Simulation summary

[WC] GaAlSbBi (P3m1, No. 156), -0.75% biaxial strain in the (0001) plane: volume = 29.9 Å³/atom
[PBE] Ni2AgSn (Fm-3m): volume = 14.8 Å³/atom
[PBEsol] V2CO (R-3m, No. 166), +2% biaxial strain in the (0001) plane: volume = 9.3 Å³/atom
[rev-vdW-DF2] AlBN2 (P-6m2, No. 187): volume = 12.4 Å³/atom
[MACE-MPA-0 (machine-learned potential)] IrCo2 (P3m1, No. 156), +0.5% uniaxial strain along [1-100]: volume = 12.4 Å³/atom
[PBEsol] MgZrO3 (I4/mcm, No. 140): volume = 12.4 Å³/atom
[AM05] KCo2Zn9 (P6/mmm, No. 191): volume = 16.3 Å³/atom
[SevenNet-l3i5 (machine-learned potential)] LuYAl2O6 (P4/mmm): volume = 10.1 Å³/atom
[PBEsol] CaCdPb (P-62m): volume = 26.8 Å³/atom
[GFN1-xTB (tight binding)] ordered Ge0.875Si0.125 (P3m1, No. 156): volume = 24.0 Å³/atom
[CHGNet 0.3.0 (machine-learned potential)] V2GaN (P63/mmc), +2% uniaxial strain along [0001]: volume = 11.8 Å³/atom
[PBEsol] ScBi2FeO6 (R3, No. 146), +3% biaxial strain in the (0001) plane: volume = 13.4 Å³/atom
[PBEsol] RhCu (Pm-3m, No. 221): volume = 12.6 Å³/atom
[PBE] Sn6GeSi9 (R3m): volume = 26.1 Å³/atom
[PBE+D3(BJ)] Sb2S2Te (I4/mmm, No. 139), at 3 GPa: volume = 23.5 Å³/atom
[PBE] Sn3As4 (P-43m, No. 215): volume = 28.8 Å³/atom